DFT results

With harmonic transition-state theory on r2SCAN+rVV10//rev-vdW-DF2, we obtain for the reaction Ti(N(CH3)2)2(C2H5)Cl* + H* → Ti(N(CH3)2)2Cl* + C2H6* on Al-terminated γ-TiAl(110) (remark: the same calculation in rev-vdW-DF2 missed its lab check on barriers; the slab's lower magnetic state isn't used) a 200 °C forward rate constant per site at unit coverages, log10(k/s⁻¹) of 0.9, a 300 °C forward rate constant per site at unit coverages, log10(k/s⁻¹) of 3.2, a 400 °C forward rate constant per site at unit coverages, log10(k/s⁻¹) of 4.8 and a lg(k_rev/s⁻¹) at 300 °C, site-normalised, unit coverages of -1.5.
With harmonic transition-state theory on RPBE//rev-vdW-DF2, we obtain for the reaction Rh(acac)(CO)* → Rh(acac)* + CO* on Rh(211) (acac: acetylacetonate) a log10 of the rate constant of the forward reaction in s⁻¹ at 200 °C of 6.7, a log10 of the rate constant of the forward reaction in s⁻¹ at 300 °C of 7.6, a log10 of the rate constant of the forward reaction in s⁻¹ at 400 °C of 8.3 and a lg(k_rev/s⁻¹) at 300 °C, site-normalised, unit coverages of 6.9.
With harmonic transition-state theory on rev-vdW-DF2, we obtain for MoOI(a) → MoI(a) + O(a) on the Mo(110) facet (remark: this method missed its lab check on barriers) a log10 of the rate constant of the forward reaction in s⁻¹ at 200 °C of 8.4, a log10 of the rate constant of the forward reaction in s⁻¹ at 300 °C of 9.1, a log10 of the rate constant of the forward reaction in s⁻¹ at 400 °C of 9.6 and a lg(k_rev/s⁻¹) at 300 °C, site-normalised, unit coverages of 7.8.
Calculations on the dissociation step *Rh(C2H4)F5 → *RhF5 + *C2H4 on the (110) facet of RhAl terminated by both Al and Rh with harmonic transition-state theory on rev-vdW-DF2 (remark: this method missed its lab check on barriers; only an estimate, as no saddle converged; further bonds break past the saddle) yield a log10 of the rate constant of the forward reaction in s⁻¹ at 200 °C of 3.2, a log10 of the rate constant of the forward reaction in s⁻¹ at 300 °C of 5.1, a log10 of the rate constant of the forward reaction in s⁻¹ at 400 °C of 6.5 and a lg(k_rev/s⁻¹) at 300 °C, site-normalised, unit coverages of -6.8.
Calculations on the reaction Ru(Cp)* → Ru(cyclo[CCHCHCHCH])* + H* on Ru(0001) precovered with 3.9 N per nm² (1.02 nm² cell) with harmonic transition-state theory on RPBE//rev-vdW-DF2 (remark: the layer rearranges into a higher form than its reference, and a lower one may exist; the search may have missed a lower arrangement of the layer) yield a log10 of the rate constant of the forward reaction in s⁻¹ at 200 °C of -1.8, a log10 of the rate constant of the forward reaction in s⁻¹ at 300 °C of 0.7, a log10 of the rate constant of the forward reaction in s⁻¹ at 400 °C of 2.4 and a lg(k_rev/s⁻¹) at 300 °C, site-normalised, unit coverages of 9.4.
Calculations on the reaction Ta(CH3C(CH2)(CH3)N)(N(CH3)2)3* → Ta(N(CH3)2)3* + CH3C(CH2)(CH3)N* on Si-terminated TaSi2(10-12) with harmonic transition-state theory on RPBE//rev-vdW-DF2 (remark: the barrier may be far too high, as the path may not begin at the reactant's lowest pose) yield a log10 of the rate constant of the forward reaction in s⁻¹ at 200 °C of -17.4, a log10 of the rate constant of the forward reaction in s⁻¹ at 300 °C of -12.3, a log10 of the rate constant of the forward reaction in s⁻¹ at 400 °C of -8.7 and a lg(k_rev/s⁻¹) at 300 °C, site-normalised, unit coverages of -24.8.
With harmonic transition-state theory on r2SCAN+rVV10//rev-vdW-DF2, we obtain for the reaction CH3NH2* → CH3NH* + H* on Si-terminated NbSi2(10-12) (remark: the same calculation in rev-vdW-DF2 missed its lab check on barriers; the surface itself rearranges) a log10 of the rate constant of the forward reaction in s⁻¹ at 200 °C of 3.3, a log10 of the rate constant of the forward reaction in s⁻¹ at 300 °C of 5.1 and a log10 of the rate constant of the forward reaction in s⁻¹ at 400 °C of 6.3.
Calculations on CH3(a) → CH2(a) + H(a) on the Ni(111) facet with harmonic transition-state theory on RPBE//rev-vdW-DF2 yield a log10 of the rate constant of the forward reaction in s⁻¹ at 200 °C of 6.7, a log10 of the rate constant of the forward reaction in s⁻¹ at 300 °C of 7.9, a log10 of the rate constant of the forward reaction in s⁻¹ at 400 °C of 8.7 and a lg(k_rev/s⁻¹) at 300 °C, site-normalised, unit coverages of 8.2.
With harmonic transition-state theory on optB88-vdW//rev-vdW-DF2, we obtain for the reaction SiFI* → SiI* + F* on Ru/Si-terminated CsCl-type RuSi(110) (remark: the same calculation in rev-vdW-DF2 missed its lab check on barriers) a log10 of the rate constant of the forward reaction in s⁻¹ at 200 °C of 5.5, a log10 of the rate constant of the forward reaction in s⁻¹ at 300 °C of 6.7, a log10 of the rate constant of the forward reaction in s⁻¹ at 400 °C of 7.6 and a lg(k_rev/s⁻¹) at 300 °C, site-normalised, unit coverages of 11.5.
Calculations on the reaction Ni(iPr-dad)2* → Ni(CH3CH(CH2)NCHCHNCH(CH3)CH3)(iPr-dad)* + H* on Ni-terminated δ-Ni2Si(100) (axes b < a < c) (iPr-dad: 1,4-diisopropyl-1,4-diazabutadiene) with harmonic transition-state theory on rev-vdW-DF2 (remark: this method missed its lab check on barriers; the barrier may be too low, as DFT didn't follow the whole path) yield a log10 of the rate constant of the forward reaction in s⁻¹ at 200 °C of 3.3, a log10 of the rate constant of the forward reaction in s⁻¹ at 300 °C of 4.9, a log10 of the rate constant of the forward reaction in s⁻¹ at 400 °C of 6.1, a lg(k_rev/s⁻¹) at 300 °C, site-normalised, unit coverages of -3.0 and a log10 of the reaction probability per incident gas molecule at 300 °C of 0.0.
With harmonic transition-state theory on RPBE//rev-vdW-DF2, we obtain for the reaction Co(Me-amd)* → Co(CH3NC(CH3)NCH2)* + H* on Co/Si-terminated CoSi2(110) (Me-amd: N,N'-dimethylacetamidinate) a log10 of the rate constant of the forward reaction in s⁻¹ at 200 °C of 4.9, a log10 of the rate constant of the forward reaction in s⁻¹ at 300 °C of 6.3, a log10 of the rate constant of the forward reaction in s⁻¹ at 400 °C of 7.2 and a lg(k_rev/s⁻¹) at 300 °C, site-normalised, unit coverages of 7.8.
Calculations on the reaction CH3NC(CH3)(O)NCH3* → Me-amd* + O* on Ir(111) (Me-amd: N,N'-dimethylacetamidinate) with harmonic transition-state theory on optB88-vdW//rev-vdW-DF2 (remark: the same calculation in rev-vdW-DF2 missed its lab check on barriers) yield a log10 of the rate constant of the forward reaction in s⁻¹ at 200 °C of 8.9, a log10 of the rate constant of the forward reaction in s⁻¹ at 300 °C of 9.5, a log10 of the rate constant of the forward reaction in s⁻¹ at 400 °C of 10.0 and a lg(k_rev/s⁻¹) at 300 °C, site-normalised, unit coverages of 1.1.
Calculations on loss of N(CH3)3 from surface-bound AlH(N(CH3)3), giving AlH* + N(CH3)3*, on Al/Ir-terminated IrAl(110) with harmonic transition-state theory on RPBE//rev-vdW-DF2 (remark: a bond is so stretched that an adsorbate may be little more than its pieces; the saddle has no imaginary mode on a rigid slab) yield a log10 of the rate constant of the forward reaction in s⁻¹ at 200 °C of 2.5, a log10 of the rate constant of the forward reaction in s⁻¹ at 300 °C of 4.2 and a log10 of the rate constant of the forward reaction in s⁻¹ at 400 °C of 5.4.
With harmonic transition-state theory on r2SCAN+rVV10//rev-vdW-DF2, we obtain for the dissociation step *CCCCC → *CCC + *C2 on the (110) facet of CoAl terminated by both Al and Co (remark: the same calculation in rev-vdW-DF2 missed its lab check on barriers; the energy of spin polarization is rev-vdW-DF2's; the slab's lower magnetic state isn't used) a log10 of the rate constant of the forward reaction in s⁻¹ at 200 °C of -1.1, a log10 of the rate constant of the forward reaction in s⁻¹ at 300 °C of 1.3 and a log10 of the rate constant of the forward reaction in s⁻¹ at 400 °C of 3.1.
With harmonic transition-state theory on r2SCAN+rVV10//rev-vdW-DF2, we obtain for CH(ads) → C(ads) + H(ads) over Al-terminated RuAl (100) (remark: the same calculation in rev-vdW-DF2 missed its lab check on barriers; the barrier may be too low, as DFT didn't follow the whole path) a log10 of the rate constant of the forward reaction in s⁻¹ at 200 °C of -1.7, a log10 of the rate constant of the forward reaction in s⁻¹ at 300 °C of 0.9, a log10 of the rate constant of the forward reaction in s⁻¹ at 400 °C of 2.7 and a lg(k_rev/s⁻¹) at 300 °C, site-normalised, unit coverages of 7.3.
With harmonic transition-state theory on RPBE//rev-vdW-DF2, we obtain for the decomposition of surface-bound SiH3SiH2SiH2 to surface-bound SiH2SiH2 and SiH3 on silicon-terminated Mo5Si3(110) (remark: a bond is so stretched that an adsorbate may be little more than its pieces) a log10 of the rate constant of the forward reaction in s⁻¹ at 200 °C of 8.9, a log10 of the rate constant of the forward reaction in s⁻¹ at 300 °C of 9.5 and a log10 of the rate constant of the forward reaction in s⁻¹ at 400 °C of 9.9.
With harmonic transition-state theory on rev-vdW-DF2, we obtain for the reaction Ni(Cp)* → Ni* + (Cp)* on Al/Ni-terminated NiAl(110) precovered with 2.1 I per nm² (cell cross-section 0.94 nm^2) (remark: this method missed its lab check on clean surfaces' barriers; only an estimate, as no saddle converged) a log10 of the rate constant of the forward reaction in s⁻¹ at 200 °C of -4.1, a log10 of the rate constant of the forward reaction in s⁻¹ at 300 °C of -1.1, a log10 of the rate constant of the forward reaction in s⁻¹ at 400 °C of 0.9 and a lg(k_rev/s⁻¹) at 300 °C, site-normalised, unit coverages of 8.1.
Calculations on the decomposition of surface-bound Mo(CO)4 to surface-bound Mo(CO)3 and CO on silicon-terminated Mo3Si(110) with harmonic transition-state theory on rev-vdW-DF2 (remark: this method missed its lab check on barriers; no saddle, as the path falls straight to the products) yield a log10 of the rate constant of the forward reaction in s⁻¹ at 200 °C of 8.8, a log10 of the rate constant of the forward reaction in s⁻¹ at 300 °C of 9.4, a log10 of the rate constant of the forward reaction in s⁻¹ at 400 °C of 9.8 and a lg(k_rev/s⁻¹) at 300 °C, site-normalised, unit coverages of 2.1.
Calculations on the reaction SiF2N(CH3)2* → N(CH3)2* + SiF2* on Si-terminated PtSi(011) (axes b < a < c) with harmonic transition-state theory on optB88-vdW//rev-vdW-DF2 (remark: the same calculation in rev-vdW-DF2 missed its lab check on barriers) yield a log10 of the rate constant of the forward reaction in s⁻¹ at 200 °C of 6.7, a log10 of the rate constant of the forward reaction in s⁻¹ at 300 °C of 7.9, a log10 of the rate constant of the forward reaction in s⁻¹ at 400 °C of 8.7 and a lg(k_rev/s⁻¹) at 300 °C, site-normalised, unit coverages of 7.7.
Calculations on CH3CH2CH2CH3(ads) → CH3CH2CH2CH2(ads) + H(ads) on Si-terminated C54-phase TiSi2(111) with harmonic transition-state theory on rev-vdW-DF2 (remark: this method missed its lab check on barriers) yield a log10 of the rate constant of the forward reaction in s⁻¹ at 200 °C of -2.6, a log10 of the rate constant of the forward reaction in s⁻¹ at 300 °C of -0.2, a log10 of the rate constant of the forward reaction in s⁻¹ at 400 °C of 1.5, a lg(k_rev/s⁻¹) at 300 °C, site-normalised, unit coverages of 1.8 and a log10 of the reaction probability per incident gas molecule at 300 °C of -12.6.
With harmonic transition-state theory on optB88-vdW//rev-vdW-DF2, we obtain for CH3N(CH3)CH2CHN(CH3)CH3(a) → CH3N(CH3)CHCHN(CH3)CH3(a) + H(a) on the Co(0001) facet (remark: the same calculation in rev-vdW-DF2 missed its lab check on barriers) a log10 of the rate constant of the forward reaction in s⁻¹ at 200 °C of 8.3, a log10 of the rate constant of the forward reaction in s⁻¹ at 300 °C of 9.1, a log10 of the rate constant of the forward reaction in s⁻¹ at 400 °C of 9.7 and a lg(k_rev/s⁻¹) at 300 °C, site-normalised, unit coverages of 6.5.
With harmonic transition-state theory on RPBE//rev-vdW-DF2, we obtain for dissociation of adsorbed CCCC into 2 adsorbed C2 on the Co/Si-terminated CoSi(100) surface a log10 of the rate constant of the forward reaction in s⁻¹ at 200 °C of -1.5, a log10 of the rate constant of the forward reaction in s⁻¹ at 300 °C of 0.8, a log10 of the rate constant of the forward reaction in s⁻¹ at 400 °C of 2.5 and a lg(k_rev/s⁻¹) at 300 °C, site-normalised, unit coverages of 0.9.
With harmonic transition-state theory on rev-vdW-DF2, we obtain for the splitting of surface-bound MoO(NH)(OH)Cl2 into surface-bound Mo(NH)(OH)Cl2 and one oxygen adatom on the (001) face of beta-Mo2N terminated by molybdenum and nitrogen (remark: this method missed its lab check on barriers) a log10 of the rate constant of the forward reaction in s⁻¹ at 200 °C of -1.2, a log10 of the rate constant of the forward reaction in s⁻¹ at 300 °C of 1.3 and a log10 of the rate constant of the forward reaction in s⁻¹ at 400 °C of 3.1.
With harmonic transition-state theory on RPBE//rev-vdW-DF2, we obtain for the reaction cyclo[CH2CHCHCHCHCH]* → C6H6* + H* on Si-terminated tetragonal MoSi2(112) a log10 of the rate constant of the forward reaction in s⁻¹ at 200 °C of 9.7, a log10 of the rate constant of the forward reaction in s⁻¹ at 300 °C of 10.6, a log10 of the rate constant of the forward reaction in s⁻¹ at 400 °C of 11.2 and a lg(k_rev/s⁻¹) at 300 °C, site-normalised, unit coverages of 6.7.
Calculations on the surface reaction Ta(NH2)Br2* → TaBr2* + NH2* on the N termination of ε-phase TaN(10-11) with harmonic transition-state theory on rev-vdW-DF2 (remark: this method missed its lab check on barriers) yield a log10 of the rate constant of the forward reaction in s⁻¹ at 200 °C of 5.2, a log10 of the rate constant of the forward reaction in s⁻¹ at 300 °C of 6.5, a log10 of the rate constant of the forward reaction in s⁻¹ at 400 °C of 7.4 and a lg(k_rev/s⁻¹) at 300 °C, site-normalised, unit coverages of 4.3.
Calculations on ring-opening reaction of cyclo[CCH(O)CHCCHCH]* to adsorbed CHCCHCHCCHO over W(110) with harmonic transition-state theory on rev-vdW-DF2 (remark: this method missed its lab check on barriers) yield a log10 of the rate constant of the forward reaction in s⁻¹ at 200 °C of 10.7, a log10 of the rate constant of the forward reaction in s⁻¹ at 300 °C of 11.3, a log10 of the rate constant of the forward reaction in s⁻¹ at 400 °C of 11.6 and a log10 k_r (s⁻¹) for the reverse reaction at 300 °C of -4.2.
Calculations on the dissociation step *Ti(HCl)(NH2) → *Ti(NH2) + *HCl on the (100) facet of TiN terminated by both N and Ti with harmonic transition-state theory on optB88-vdW//rev-vdW-DF2 (remark: the same calculation in rev-vdW-DF2 missed its lab check on barriers; freeing the products takes more than this barrier; a reactant or product has no intact minimum) yield a log10 of the rate constant of the forward reaction in s⁻¹ at 200 °C of 7.4, a log10 of the rate constant of the forward reaction in s⁻¹ at 300 °C of 8.4 and a log10 of the rate constant of the forward reaction in s⁻¹ at 400 °C of 9.1.
Calculations on the reaction BO* → B* + O* on Al-terminated Al3Ti(110) with harmonic transition-state theory on RPBE//rev-vdW-DF2 yield a log10 of the rate constant of the forward reaction in s⁻¹ at 200 °C of -2.4, a log10 of the rate constant of the forward reaction in s⁻¹ at 300 °C of 0.3 and a log10 of the rate constant of the forward reaction in s⁻¹ at 400 °C of 2.1.
Calculations on the reaction CH3NH2* → CH2NH2* + H* on Si-terminated ZrSi2(021) (axes c < a < b) with harmonic transition-state theory on optB88-vdW//rev-vdW-DF2 (remark: the same calculation in rev-vdW-DF2 missed its lab check on barriers) yield a log10 of the rate constant of the forward reaction in s⁻¹ at 200 °C of 0.4, a log10 of the rate constant of the forward reaction in s⁻¹ at 300 °C of 2.4, a log10 of the rate constant of the forward reaction in s⁻¹ at 400 °C of 3.8, a lg(k_rev/s⁻¹) at 300 °C, site-normalised, unit coverages of -3.3 and a log10 of the reaction probability per incident gas molecule at 300 °C of -5.5.
With harmonic transition-state theory on RPBE//rev-vdW-DF2, we obtain for chlorine transfer from adsorbed CH3Cl to the Si-terminated TiSi(210) surface (b < c < a setting) to form adsorbed CH3 a log10 of the rate constant of the forward reaction in s⁻¹ at 200 °C of 1.9, a log10 of the rate constant of the forward reaction in s⁻¹ at 300 °C of 3.8, a log10 of the rate constant of the forward reaction in s⁻¹ at 400 °C of 5.2, a lg(k_rev/s⁻¹) at 300 °C, site-normalised, unit coverages of -4.2 and a log10 of the reaction probability per incident gas molecule at 300 °C of -10.6.